compound  case  method  remark  IR intensity per cell from the dynamic dipole normal to the surface [km/mol]
α-cristobalite SiO2(101) with 4.9 single silanols per nm²  band of the rock of OH2 bonded to La (mixed with the wag of OH2 bonded to La; one mode per cell) at the reacting site after the step La-O-H* + Hf(NMe2)4 → La-O-Hf(NMe2)3* + HNMe2 (earlier: LaCp3 binds at O-H and loses Cp as CpH, then H2O replaces the grafted group's Cp with OH, releasing CpH (twice)), 1.6 nm² cell  rev-vdW-DF2  not checked against measurements; other bonds also changed, which the equation doesn't show; the product may have lower forms  93